* Li2MgC2O6 (space group R-3): DFT-PBE crystallographic density D_x 2.471 g/cm^3, average distance from each atom to its closest neighbor 1.492 Å, lattice constant a 4.761 Å, length of lattice vector c 16.25 Å
* MoRu7 (space group Cmm2), neutral Mo vacancy, 32-atom cell: DFT-PBEsol density of electronic states g(E) within roughly 0.4 eV on either side of the Fermi level 0.886 states/eV per atom
* ThCr2Si2-type YIr2Si2, tin at the silicon position, 1-in-10 replacement: DFT (LDA) energy of substitution 2.0 eV
* In3Sn (space group No. 139): DFT-PBEsol (remark: doubtful) density of electronic states g(E) within roughly 0.4 eV on either side of the Fermi level 0.448 states/eV per atom
* ordered Hf0.75Zr0.25C (space group No. 65), neutral carbon vacancy (next to 4 Hf and 2 Zr), vs. pure elements, 32 atoms/cell: MACE-MPA-0 (machine-learned potential) formation energy 1.3 eV
* W2TiVO8 (space group No. 65): DFT-PBE (remark: doubtful) Debye characteristic temperature from elastic data 591.1 K
* SbBN2 (space group No. 164), carbon at the nitrogen position (next to 3 Sb), 1-in-16 replacement: rev-vdW-DF2 computed E_LUMO − E_HOMO 0.000 eV
* ordered Al0.25Ga0.75N (space group No. 221): DFT (LDA) (remark: doubtful: it includes the strain energy of another functional's geometry) E_mix (ref. AlN and GaN, both Fm-3m) 25.95 meV/atom
* CoNiAl2 (space group No. 123): DFT-PBEsol density of electronic states g(E) within roughly 0.2 eV on either side of the Fermi level 0.587 states/eV per atom
* BeGeAsP (space group No. 6): rSCAN density of electronic states g(E) within roughly 0.4 eV on either side of the Fermi level 0.041 states/eV per atom
* Bi3SbSe2Te4, neutral tellurium vacancy (next to 1 Bi and 2 Sb) in a sheet, vs. pure elements, 20 atoms/cell: DFT-PBEsol formation energy 1.3 eV
* ordered Ga0.5Al0.5P0.625As0.375 (space group No. 1): DFT-HSE06 computed widest band gap in the vicinity of the Fermi level 2.097 eV, computed E_LUMO − E_HOMO 2.097 eV
* Zr3GeO8 (space group No. 121), neutral zirconium vacancy (8-fold site), 24-atom simulation cell: DFT-HSE06 computed widest band gap in the vicinity of the Fermi level 3.858 eV, computed E_LUMO − E_HOMO 0.173 eV, net spin magnetisation per cell 4 Bohr magnetons, largest local magnetic moment (spin contribution) 0.637 Bohr magnetons
* CrB4(110) surface (space group No. 71), 4.8 Å thick layer: SevenNet-0 (machine-learned potential) E_surf 2.5 J/m2
* ScGa3O6 (space group No. 146): DFT-PBE E_f -2.2 eV atom⁻¹
* Sc5AlN6 (space group No. 10): DFT-PBEsol computed E_LUMO − E_HOMO 0.026 eV
* Be2Cr (space group P63/mmc), neutral B interstitial, 36-atom cell: vdW-DF-cx (remark: doubtful) density of electronic states g(E) within roughly 0.4 eV on either side of the Fermi level 0.359 states/eV per atom
* Ni4MnCu3 (space group I4/mmm): PW91 largest local magnetic moment (spin contribution) 3.217 Bohr magnetons
* LaSO(110) surface (space group No. 64), 5.4 Å thick layer: revTPSS electron affinity (EA) 1.6 eV
* Cs4SnTeS3 (space group No. 160): DFT-PBEsol E_mix (ref. Cs4SnS4 and Cs4SnTe4, both P-43m) 19.35 meV/atom
* rutile-type CaBr2(001) surface (space group No. 136), 6.6 Å thick layer: DFT-r2SCAN computed bandgap energy 4.8 eV
* CO2(0001) surface (space group No. 152), 4.6 Å thick layer: DFT-PBEsol electron affinity (EA) 3.8 eV
* rutile ZnF2(110) surface, 13.3 Å thick layer: DFT-PBE ionization potential 8.2 eV
* TiSnS4 (space group No. 12), isolated sheet, 1-layer-thick film: DFT (LDA) (remark: doubtful: it includes the strain energy of another functional's geometry) E_f -0.9 eV atom⁻¹